First-principles data

Calculations on ScAl2N3 (P-6m2, no. 187) (uniaxial strain ε = -0.75% along [1-100]) with MACE-MPA-0 (machine-learned potential) yield an energy relative to the unstrained cell of 0.322 meV/atom and a uniaxial stress, positive in tension of -1.205 GPa.

Calculations on Ir2SbAsSe2 (P21, no. 4) (-2.25% strain along the [001] axis, no transverse cell relaxation) with DFT-r2SCAN yield an energy relative to the unstrained cell of 9.915 meV/atom and a uniaxial stress, positive in tension of -7.639 GPa.

Calculations on Ga2AlBP4 (Amm2, no. 38) (uniaxial strain ε = -4.5% along [010]) with DFT-r2SCAN yield an energy relative to the unstrained cell of 22.00 meV/atom and a uniaxial stress, positive in tension of -8.800 GPa.

Calculations on BeHgZn2S4 (R3m, no. 160) (uniaxial strain ε = +1.5% along [1-100]) with DFT-r2SCAN yield an energy relative to the unstrained cell of 1.059 meV/atom and a uniaxial stress, positive in tension of 1.148 GPa.

Calculations on AgCu2I4 (P-42m) (-2.4% biaxial strain in the (001) plane) with DFT-HSE06 yield an energy relative to the unstrained cell of 1.789 meV/atom and a mean in-plane stress, positive in tension of -0.354 GPa.

Calculations on barium metatantalate (P-31m, no. 162) (ε_biax = -0.8% in the (0001) plane) with BLYP yield an energy relative to the unstrained cell of 1.722 meV/atom and a mean in-plane stress, positive in tension of -2.111 GPa.

Calculations on Lu2BiSbO6 (R3, no. 146) ((0001)-plane biaxial strain: +1%, cell clamped out of plane) with DFT-r2SCAN (remark: doubtful) yield an energy relative to the unstrained cell of 1.787 meV/atom and a mean in-plane stress, positive in tension of 2.037 GPa.

Calculations on wurtzite gallium arsenide (ε_biax = -3% in the (11-20) plane) with DFT-r2SCAN yield an energy relative to the unstrained cell of 21.29 meV/atom and a mean in-plane stress, positive in tension of -5.090 GPa.

Calculations on Rb2NaInI4 (P2/m, no. 10) (ε_biax = +0.75% in the (100) plane) with DFT-PBEsol yield an energy relative to the unstrained cell of 0.218 meV/atom and a mean in-plane stress, positive in tension of 0.110 GPa.

Calculations on wurtzite GaP (P63mc) (+3% biaxial strain in the (11-20) plane, other dimensions held) with rMS-RPBEl (remark: doubtful: the cell may not be fully relaxed) yield an energy relative to the unstrained cell of 25.20 meV/atom and a mean in-plane stress, positive in tension of 5.574 GPa.

Calculations on NaLiBe2Sb2 (P-3m1, no. 164) (+3.6% strain along the [11-20] axis, no transverse cell relaxation) with PET-OMAD-S (machine-learned potential) yield an energy relative to the unstrained cell of 7.475 meV/atom and a uniaxial stress, positive in tension of 3.183 GPa.

With DFT-r2SCAN, we obtain for wurtsalt ZnZrN2 (P3m1, no. 156) ((0001)-plane biaxial strain: +3%, cell clamped out of plane) an energy relative to the unstrained cell of 32.02 meV/atom and a mean in-plane stress, positive in tension of 13.14 GPa.

With PET-MAD-S 1.6 (machine-learned potential), we obtain for TiTaMnNi (F-43m, no. 216) ((001)-plane biaxial strain: +1%, cell clamped out of plane) an energy relative to the unstrained cell of 2.808 meV/atom and a mean in-plane stress, positive in tension of 3.263 GPa.

With DFT (LDA), we obtain for β-molybdenum disilicide (P6222, no. 180) ([1-100], [0001] shear strain component = +5.4%) an energy relative to the unstrained cell of 18.20 meV/atom and a shear stress of 8.273 GPa.

With DFT-r2SCAN, we obtain for zinc-blende SiGe (ε_biax = +2.4% in the (111) plane) an energy relative to the unstrained cell of 14.82 meV/atom and a mean in-plane stress, positive in tension of 4.540 GPa.

Calculations on fluorite calcium fluoride ([001], [110] shear strain component = +1.12%) with DFT-PBEsol yield an energy relative to the unstrained cell of 0.171 meV/atom and a shear stress of 0.368 GPa.

Calculations on PbCd3Se3Te (Pmm2, no. 25) (ε_biax = +1.5% in the (010) plane) with MACE-MPA-0+D3(BJ) (machine-learned potential) yield an energy relative to the unstrained cell of 1.730 meV/atom and a mean in-plane stress, positive in tension of 0.573 GPa.

With PET-OMat-S (machine-learned potential), we obtain for Pd5Sn7 (I4mm, no. 107) (uniaxial strain ε = -1.5% along [100]) an energy relative to the unstrained cell of 1.275 meV/atom and a uniaxial stress, positive in tension of -1.299 GPa.

Calculations on cubic tungsten trioxide ([001], [110] shear strain component = +4.5%) with DFT-PBEsol yield an energy relative to the unstrained cell of 5.986 meV/atom and a shear stress of 3.102 GPa.

Calculations on MgCd2S3 (P-3m1) (-1% biaxial strain in the (0001) plane) with DFT-PBEsol yield an energy relative to the unstrained cell of 1.944 meV/atom and a mean in-plane stress, positive in tension of -1.472 GPa.

Calculations on laitakarite (Bi4Se3) (R-3m) (-4.5% uniaxial strain along [1-100], other dimensions held) with SCAN+rVV10 yield an energy relative to the unstrained cell of 16.96 meV/atom and a uniaxial stress, positive in tension of -4.022 GPa.

With DFT-PBEsol, we obtain for InAlSb2 (R3m, no. 160) (ε_biax = +1.5% in the (0001) plane) an energy relative to the unstrained cell of 3.977 meV/atom and a mean in-plane stress, positive in tension of 1.439 GPa.

With GFN1-xTB (tight binding), we obtain for tetragonal copper(I) tetraiodomercurate(II) (+3% strain along the [001] axis, no transverse cell relaxation) an energy relative to the unstrained cell of 2.758 meV/atom and a uniaxial stress, positive in tension of 0.856 GPa.

With r2SCAN+SOC, we obtain for α′-Ag3In (Pm-3m) (+2.25% shear strain between [001] and [110]) (remark: doubtful) an energy relative to the unstrained cell of 0.214 meV/atom.

Calculations on SnO (Pmn21) (+2% biaxial strain in the (001) plane, other dimensions held) with DFT (LDA) (remark: doubtful: it relaxed to a cell whose proportions differ from the given one's by over 8%) yield an energy relative to the unstrained cell of 3.131 meV/atom and a mean in-plane stress, positive in tension of 1.585 GPa.

Calculations on TaInS2 (P-6m2, no. 187) (uniaxial strain ε = -1.2% along [0001]) with PET-OMAD-S (machine-learned potential) yield an energy relative to the unstrained cell of 1.305 meV/atom and a uniaxial stress, positive in tension of -1.766 GPa.

Calculations on Bi3SbSe2Te4 (R3m) (-0.75% uniaxial strain along [1-100]) with PET-OMat-S+D3(BJ) (machine-learned potential) yield an energy relative to the unstrained cell of 0.214 meV/atom and a uniaxial stress, positive in tension of -0.284 GPa.

Calculations on La4Se3SCl4 (Pm) (+2.4% biaxial strain in the (001) plane, other dimensions held) with DFT-PBEsol yield an energy relative to the unstrained cell of 12.96 meV/atom and a mean in-plane stress, positive in tension of 3.372 GPa.

Calculations on BaSrMo2O8 (Pm, no. 6) (ε_biax = +0.8% in the (100) plane) with PET-OMAD-S (machine-learned potential) yield an energy relative to the unstrained cell of 0.287 meV/atom and a mean in-plane stress, positive in tension of 0.353 GPa.

Calculations on β-silicon nitride ([0001], [1-100] shear strain component = +2.25%) with DFT-r2SCAN yield an energy relative to the unstrained cell of 1.797 meV/atom and a shear stress of 2.460 GPa.

Calculations on cubic boron phosphide (+2% strain along the [110] axis, no transverse cell relaxation) with DFT-r2SCAN yield an energy relative to the unstrained cell of 5.676 meV/atom and a uniaxial stress, positive in tension of 7.862 GPa.

With PET-MAD-S 1.6 (machine-learned potential), we obtain for dicalcium silicide (Fm-3m, no. 225) (+4.5% strain along the [001] axis, no transverse cell relaxation) an energy relative to the unstrained cell of 16.74 meV/atom and a uniaxial stress, positive in tension of 3.820 GPa.